DFT results

AgPd₂Mg (space group Fm-3m); r²SCAN; enthalpy of formation: -0.43 eV atom⁻¹